Calculated properties

At the r2SCAN+rVV10 level, trigonal Zn3MgO4 (11-20) (space group P3m1, No. 156) (d_slab = 8.2 Å) shows an IP of 5.9 eV.
At the SevenNet-0 (machine-learned potential) level, a neutral antimony vacancy (VSb) (site 1 of 4) in a sheet of Bi2Sb4Te9 (30-atom supercell, elemental reference states) shows a formation energy E_f of 0.9 eV.
At the HSE06@PBE level, β-GaN (110) (d_slab = 9.5 Å) shows a calculated E_g^dir of 2.840 eV. In experiments on bulk GaN (zincblende, F-43m), the band gap is 3.3 eV (0 K).
At the DFT (LDA) level, a neutral aluminum antisite on the zinc site (AlZn) in gahnite (Al2ZnO4) (calculated in a cell of 28 atoms) shows a calculated widest DOS gap near the Fermi level E_F of 3.702 eV and a calculated gap between the highest occupied and lowest unoccupied levels of 0.000 eV.
At the optB88-vdW level, an ultrathin sheet of monoclinic Sn5S7Se3 (space group Cm, No. 8) (2-layer-thick film) (remark: doubtful) shows a CBM effective mass of 0.36 mₑ.
At the EAM (force field) level, trigonal FeAl2Co3 (space group P-3m1, No. 164) shows a transverse elastic wave velocity in the polycrystal of 3.018 km s⁻¹ and a Debye temperature from elastic wave velocities of 435.8 K.
At the DFT-PBE level, an ultrathin sheet of hexagonal NbSe2 (space group P63/mmc, No. 194) (layer count 1) shows an average DOS within approximately ±0.2 eV of the Fermi level of 0.874 states/eV per atom.
At the DFT-PBE level, neutral nitrogen at an interstitial site (N_i) in body-centered tetragonal In (calculated in a cell of 27 atoms) shows a largest displacement of a host atom of 0.122 Å.
According to PET-MAD-S 1.6 (machine-learned potential), tetragonal Ge2SiN4 (space group I-42d, No. 122) has a volume per atom of 11 Å^3/atom.
At the DFT-r2SCAN level, monoclinic MoTiN2O2 (001) (space group C2/m, No. 12) (d_slab = 18.9 Å) shows an electron affinity χ of 5.0 eV.
At the rVV10 level, an ultrathin sheet of monoclinic SnNbS3Se (space group Cm, No. 8) (2-layer-thick film) (remark: doubtful: so small a gap may close between the k-points) shows a calculated E_gap of 0.1 eV.
According to PBE+D3(BJ), monoclinic BiAgO2 (010) (space group C2/m, No. 12) (d_slab = 8.8 Å) has an electron affinity χ of 3.3 eV.
At the DFT-PBEsol level, t-ZrO2 (100) (d_slab = 5.4 Å) shows an IP of 4.7 eV.
At the PBE+D3(BJ) level, an ultrathin sheet of hexagonal WS2 (space group P63/mmc, No. 194) (2-layer-thick film) shows a mean nearest-neighbour (NN) spacing of 2.409 Å, a thickness d from the bottommost to the topmost atom of 9.237 Å and an average interlayer distance d of 6.085 Å.
At the DFT (LDA) level, an ultrathin sheet of monoclinic Mo2S3Se (space group C2/m, No. 12) (layer count 1) (remark: doubtful) shows an electron affinity χ of 4.3 eV.
According to SevenNet-0 (machine-learned potential), tetragonal H4Pb2CuO4BrCl (space group P4mm, No. 99) has a volume per atom of 16 Å^3/atom.